Ba2TiVS6 in P-3m1, +1.5% biaxial strain in the (11-20) plane | PW91 (remark: doubtful) | electronic density of states near the Fermi level (within about 0.2 eV) 0.318 states/eV per atom
YSc4In2N7 in R3m | PET-OMAD-S (machine-learned potential) | atomic volume 12.0 Å³ per atom
Sr2NbWO6 in P4/m | DFT (LDA) | atomic volume 12.3 Å³ per atom
cubic niobium phosphide (NbP) in F-43m | revPBE | electronic density of states near the Fermi level (within about 0.2 eV) 1.109 states/eV per atom | mean magnitude of the group velocity on the Fermi surface 2.908 10⁵ m/s | total energy with respect to the I41md structure 921.5 meV per atom
triclinic Zr7P4O8 in P-1, +1% uniaxial strain along [010] | DFT (r2SCAN) | lattice parameter along the a axis 6.464 Å | cell length b 6.806 Å | c-axis lattice parameter 7.777 Å | ρ_calc 4.799 g/cm3 | avg. NN distance rNN 2.202 Å | shortest center-to-vertex distance in the P coordination polyhedron 2.546 Å
orthorhombic Cd7S3Se2Te2 in Imm2 | SevenNet-l3i5 (machine-learned potential) | K0 44 GPa
orthorhombic ordered In0.75Ga0.25As in Amm2 | DFT-PBEsol | E_f -0.21 eV per atom
rhombohedral ordered Mg0.5Hg0.5Se in R3m | RPBE+U | atomic volume 29.9 Å³ per atom
monoclinic Mo3NbC2N2 in Pm, -2.4% biaxial strain in the (010) plane | DFT (r2SCAN) | longest center-to-vertex distance in the Nb coordination polyhedron 2.210 Å | relative change in the (010) interplanar spacing 1.825 %
trigonal FeGe2SeTe2 in P3m1 | DFT (LDA) (remark: not the ground state) | electronic density of states near the Fermi level (within about 0.2 eV) 0.877 states/eV per atom | degree of spin polarisation around EF -39.46 % | largest local spin magnetic moment μ_spin 1.718 Bohr magnetons
monoclinic Ni3FeMn3O8 in C2/m | PBE+U | lattice parameter along the a axis 10.41 Å | cell length b 6.197 Å | c-axis lattice parameter 6.077 Å | conventional unit cell angle β 125.4 degrees
monoclinic ordered Si2.5Ge0.5P4 in Pm | DFT-PBE | E_f 0.06 eV per atom